DFT results

r2SCAN with hybrid band edges gives the HfO₁.₂₂N₀.₅₂/4H-SiC heterojunction (remark: a learned potential made the glass) a valence band discontinuity (barrier for holes) of 1.06 eV.
r2SCAN with HSE06 band edges gives a Tc₃Pt/ZrO₂ gate stack (remark: a learned potential made the glass; doubtful) a barrier height Φ_Bp of 3.458 eV.
r2SCAN with HSE06 band edges predicts that Ru3Ag on amorphous HfO2 (remark: a learned potential made the glass; doubtful) has a barrier height Φ_Bp of 3.553 eV.
r2SCAN with HSE06 band edges gives a crystalline Au₃Ta/ZrO₂ gate stack, with 2 O/nm² at the interface (remark: a learned potential made the glass; doubtful) a barrier height Φ_Bp of 3.401 eV.
r2SCAN with hybrid band edges predicts that the GaLaO₃/4H-SiC heterojunction (remark: a learned potential made the glass) has a valence band discontinuity (barrier for holes) of 2.045 eV.
r2SCAN with HSE06 band edges gives crystalline NbPt on amorphous ZrO2 (remark: a learned potential made the glass; doubtful) a barrier height Φ_Bp of 3.771 eV.
r2SCAN with hybrid band edges gives the Ba₀.₅Si₀.₅O₁.₂₉N₀.₁₄/GaN heterojunction (remark: a learned potential made the glass) a valence band discontinuity (barrier for holes) of 0.36 eV.
r2SCAN with hybrid band edges predicts that the Hf₀.₇Ge₀.₃O₂/GaN heterojunction (remark: a learned potential made the glass) has a valence band discontinuity (barrier for holes) of 1.042 eV.
r2SCAN with HSE06 band edges predicts that a crystalline Ni₃Nb/Al₂O₃ gate stack (remark: a learned potential made the glass; doubtful) has a barrier height Φ_Bp of 4.094 eV.
r2SCAN with hybrid band edges gives the In₀.₇B₀.₃O₁.₀₉N₀.₂₇/4H-SiC heterojunction (remark: a learned potential made the glass) a valence band discontinuity (barrier for holes) of 1.411 eV.
r2SCAN with HSE06 band edges gives Zr on amorphous HfO2 (remark: a learned potential made the glass; doubtful) a barrier height Φ_Bp of 4.371 eV.
r2SCAN with hybrid band edges gives the Si₀.₉Ta₀.₁O₁.₄₉N₀.₃₇/GaN heterojunction (remark: a learned potential made the glass) a valence band discontinuity (barrier for holes) of 0.557 eV.
r2SCAN+rVV10 with HSE06 band edges predicts that an AlB2-type YSi₂(101̄0) contact on orthorhombic PbCl₂(100) (remark: this method failed a lab check: a barrier's change between two metals on one substrate) has a barrier height Φ_Bp of 3.47 eV.
r2SCAN with HSE06 band edges gives a Ta₃Pd/ZrO₂ gate stack (remark: a learned potential made the glass; doubtful) a barrier height Φ_Bp of 3.949 eV.
r2SCAN with HSE06 band edges predicts that a largely disordered PtTi/HfO₂ gate stack, with 4.5 O/nm² at the interface (remark: a learned potential made the glass; doubtful) has a barrier height Φ_Bp of 3.849 eV.
r2SCAN with hybrid band edges predicts that the Y₀.₈Zr₀.₂O₀.₉₇N₀.₄₂/GaN heterojunction (remark: a learned potential made the glass) has a valence band discontinuity (barrier for holes) of -0.40 eV.
r2SCAN with dielectric-dependent hybrid r2SCAN band edges gives amorphous SiO2 on GaN(10-10) (remark: a learned potential made the glass; not checked against measurements) a valence band discontinuity (barrier for holes) of 2.61 eV and an internal photoemission barrier of 7.06 eV. Experiment gives the interface of GaN with SiO2 a valence band offset of 2 eV (GaN's edge is the higher, MBE film, in situ XPS/UPS).
r2SCAN with HSE06 band edges gives a crystalline Mo₃Ta/ZrO₂ gate stack, with 2 O/nm² at the interface (remark: a learned potential made the glass; doubtful) a barrier height Φ_Bp of 3.954 eV.
r2SCAN+rVV10 with HSE06 band edges gives Im-3m Nb(110) on Pbca PdSe2(001) (remark: this method failed a lab check: a barrier's change between two metals on one substrate) a barrier height Φ_Bp of 0.24 eV.
r2SCAN+rVV10 with HSE06 band edges gives single-layer BiOI/TaN(110) (remark: the sheet didn't stay whole; this method failed a lab check: a barrier's change between two contacts, against spectra) a barrier height Φ_Bp of 2.703 eV.
r2SCAN with hybrid band edges predicts that the Al₀.₉In₀.₁O₁.₂₉N₀.₁₄/GaN heterojunction (remark: a learned potential made the glass) has a valence band discontinuity (barrier for holes) of 0.916 eV.
r2SCAN with HSE06 band edges predicts that a CaIr/ZrO₂ gate stack (remark: a learned potential made the glass; doubtful) has a barrier height Φ_Bp of 4.314 eV.
r2SCAN with HSE06 band edges predicts that a crystalline MoScN₂/HfO₂ gate stack, with 2 O/nm² at the interface (remark: a learned potential made the glass; doubtful) has a barrier height Φ_Bp of 3.177 eV.
r2SCAN with HSE06 band edges predicts that a crystalline Zn/HfO₂ gate stack (remark: a learned potential made the glass; doubtful) has a barrier height Φ_Bp of 3.919 eV.